Calculations on a surface Mo atom (bonded to H and 10 Mo; level with the adsorbate-free surface's top heavy atom; one of 4 alike) beside the adsorbed product of the step SiH3* → SiH2* + H* (earlier: SiH4 dissociates at its bond to H) on adsorbate-free Mo(110) (at a coverage of 0.89/nm²) with PBEsol ΔSCF on r2SCAN+rVV10 geometries (remark: its lab check passed, but had no case like this; the product may have lower forms) yield a Mo 3d5/2 core-level binding energy relative to EF (calibrated against one experimental peak) of 227.71 eV and a Mo 3d5/2 core-level shift with respect to the substrate line of -0.19 eV.